Computed values

rev-vdW-DF2 gives the band of the C-C stretch of CH bonded to two C and Hf (2 modes per cell) at the reacting site after the step O-H* + HfCp(NMe2)3 → O-Hf(C5H5)(NMe2)2* + HNMe2 on α-cristobalite SiO2(101) with 4.9 single silanols per nm² (1.6 nm² cell) (remark: such values missed their lab check in r2SCAN+rVV10; the product may have lower forms) a harmonic vibrational frequency (intensity-weighted average) of 1364 cm^-1.
HISS gives V_O in a-In-Zn-O (In:Zn = 1:1) (mean over samples, Fermi level at the conduction band minimum, against ½O2) (remark: a learned potential made the glass; not checked against measurements) a lowest defect formation energy over all sites, charge state +2 of 2.41 eV and a lowest defect formation energy over all sites, charge state 0 of 2.54 eV.
HSE predicts that the Crᵢ defect in tetragonal ZrO₂ [#137] (with the pure elements as reservoirs) (remark: a lower state may be missing; a hybrid suits this metal reservoir poorly; not checked against measurements) has a formation energy (charge 0, Fermi level at VBM) of 4.53 eV.
HSE gives V_Mo in free-standing monolayer 2H-MoTe₂ (remark: the spin is unsure; may be a broken-symmetry spin state; such sites, shapes and spins missed their lab check) a total spin moment, charge state 0 of 2 μB and a total spin moment, charge state -2 of 2 μB.
CCSD(T)//ωB97X-D3(BJ) gives the unimolecular gas-phase decomposition of C₂F₃I to CFI + CF₂ (parent molecule: trifluoroiodoethylene) (remark: not checked against measurements) a BDE(0 K) of 3.65 eV.
r2SCAN-D4//PBE0-D3(BJ) gives the gas-phase reaction ReCp(CO)2(NMe3) → ReCp(CO)(NMe3) + CO (remark: not checked against measurements) a bond dissociation enthalpy at 298 K of 299.7 kJ/mol.
PBEsol on rescaled r2SCAN geometries (VASP) predicts that Te on P's site at the coherent twin boundary on (111) in GaP [F-43m] (a rotation twin, charge +1) (remark: not checked against measurements; uncertain by about 0.005 eV from the potential step across the fault) has a dopant segregation energy at the site closest to the fault plane, taken from the side of the polar fault with the lower dopant energy, negative values meaning segregation is favored of -0.035 eV.
rev-vdW-DF2//r2SCAN+rVV10 predicts that a MoS₂ monolayer with O on 8.6 S sites per nm² (1.40 nm² cell) has a vacuum level shift relative to the unmodified surface, referenced to the electrostatic potential deep in the slab of 1.01 eV.